crystal & symmetry & system & experimental value & functional & calculated band gap [eV] \\
\hline
bismuth tungsten oxide & Aea2, No. 41 & +1.6% uniaxial strain along [001] & - & HSE06@PBE & 3.52 \\
ZrGeO4 & Cmmm & - & - & PBEsol0 & 3.75 \\
PbSn2SSe2 & P-3m1 & -3.6% biaxial strain in the (11-20) plane, other dimensions held & - & DFT (PBE) & 0.00 \\
GeSi & R3m, No. 160 & -0.5% biaxial strain in the (0001) plane & Si0.5Ge0.5 (alloy, amorphous): optical gap = 1.43 eV (film, hydrogenated a-Si,Ge:H, about 50 at.% Ge, magnetron sputtered, Tauc plot) & DFT (PBE) & 0.40 \\
AsGa$_3$PSb & P3m1, No. 156 & - & - & PBE+D3(BJ) & 0.00 \\
LaLuO$_6$Sc$_2$ & P-3m1, No. 164 & - & - & hybrid DFT (HSE06) & 4.85 \\
trimagnesium diphosphide & Pn-3m, No. 224 & - & Mg3P2 (Ia-3): band gap = 1.6 eV (approximate value) & DFT (r2SCAN) & 1.39 \\
I$_2$PPbSc & P-6m2, No. 187 & - & - & r²SCAN+rVV10 & 1.04 \\
AlGa$_4$N$_6$Y & Cm, No. 8 & - & - & DFT (PBE) & 2.02 \\
SnSi7C8 & P3m1 & - & - & LAK & 1.50 \\
ScInSi2O7 & C2 & +2% uniaxial strain along [010] & - & revPBE & 3.52 \\
BaTiO3 & Amm2 & +2.4% biaxial strain in the (001) plane & unstrained BaTiO3 (tetragonal, P4mm): band gap = 3.3 eV & GW (G0W0 from PBE) & 3.77 \\